{"formula": "hexagonal La₂O₃(0001) hydroxylated to 10.0 OH groups/nm²", "case": "surface O atom (bonded to H and 2 La; 0.2 Å above the adsorbate-free surface's top heavy atom) beside reacted F2 (split into 2 × F (on La)), coverage 0.83 per nm²", "xc": "HSE06 ΔSCF on r²SCAN+rVV10 geometries", "remark": "its lab check passed, but had no case like this; one of several forms of this termination; the surface is metastable, as it has a lower form; the substrate's O line converged slowly; other products may be lower; a little less sure, as it converged slowly", "O 1s relative binding energy (substrate line set to zero) [eV]": 2.18}